Compound & Symmetry & Case & Theory & Remark & Result \\
\hline
monoclinic HfO2 & P21/c & Ba on Hf's site next to a vacancy of O, on the O site with 3 Hf neighbours at a mean 2.08 Å, net spin 0 μB at charge +2 and 1 μB at charge +1 & HISS & one charge is never the lowest (negative U); one vibration describes it poorly; the carrier changes its orbital on the way; the host also self-traps holes; from an extrapolated curve; such barriers missed their lab check, and real ones can be far lower & Marcus capture barrier (hole capture at charge +1) 0.31 eV \\
bixbyite indium sesquioxide & Ia-3 & hydrogen–fluorine defect pair (H_{i}–F_{i}), net spin 1 μB at charge +1 and 0 μB at charge 0 & HISS & from an extrapolated curve; such barriers missed their lab check, and real ones can be far lower & Marcus capture barrier (electron capture at charge +1) 0.66 eV \\
3C-carborundum & F-43m & copper incorporated on the silicon sublattice (Cu_{Si}), net spin 2 μB at charge -1 and 1 μB at charge -2 & HISS & the spin is unsure; such barriers missed their lab check, and real ones can be far lower & Marcus capture barrier (electron capture at charge -1) 0.06 eV \\
2H-molybdenum(IV) sulfide & P63/mmc & carbon incorporated on the sulfur sublattice (C_{S}), net spin 0 μB at charge 0 and 1 μB at charge -1 & DD-r2SCAN & such barriers missed their lab check, and real ones can be far lower & Marcus capture barrier (electron capture at charge 0) 1.06 eV; Marcus capture barrier (hole capture at charge -1) 0.35 eV \\